Within ωB97X-D3(BJ), the reactant complex of the gas-phase oxidative addition RhCp(CO) + SiH2Cl2 → Rh(SiH2Cl)CpCl(CO) (singlet) is found to have a scissile Si–Cl bond distance of 2.08 Å, a MBO(Si–Cl) for the bond broken during the reaction of 1.00, a r(Rh–Si) for the bond made in the reaction of 3.16 Å, a Rh-Si Mayer bond order (bond formed by the reaction) of 0.10, a r(Rh–Cl) for the bond made in the reaction of 2.42 Å and a Rh-Cl Mayer bond order (bond formed by the reaction) of 0.39. a single iridium atom on the (211) face of tungsten was studied in PBEsol (remark: the same calculation in r2SCAN+rVV10 missed its lab check on barriers; the search for paths was incomplete; a saddle lies slightly off the traced path), where its lowest hopping diffusion barrier equals 0.682 eV, its surface migration energy by the hopping mechanism, second easiest direction equals 1.621 eV and its exchange-mechanism migration barrier of the adatom at the surface equals 1.785 eV.